With PBEsol on r2SCAN+rVV10 geometries, we obtain for an isolated TiO2(110) slab of 12 cation layers cleaved from bulk anatase (I41/amd) (each surface carrying 1 added HF per 25 Å²) (remark: not checked against measurements; sensitive to the arrangement of H) an absolute vacuum-level difference between the two surfaces of 0.01 eV.

With PBEsol on r2SCAN+rVV10 geometries, we obtain for a freestanding Hf0.5Zr0.5O2 membrane with (201) faces and 8 cation layers, derived from the antipolar orthorhombic Pbca polymorph (indices based on a 10.0 × 5.2 × 5.1 Å unit cell, layered Hf/Zr ordering, 3 adsorbed H2O per face, 75 Å² surface cell) (remark: not checked against measurements; sensitive to the arrangement of H) an absolute vacuum-level difference between the two surfaces of 0.35 eV.